{"compound": "β-tellurium monoiodide", "space_group": "No. 12", "method": "rev-vdW-DF2", "interchain Eb [meV/Å]": 265, "excess energy of a freestanding 1D chain over the lowest-energy crystal [meV/Å]": 265}
{"compound": "orthorhombic silicon diselenide", "space_group": "No. 72", "method": "rev-vdW-DF2", "interchain Eb [meV/Å]": 129, "excess energy of a freestanding 1D chain over the lowest-energy crystal [meV/Å]": 147.8}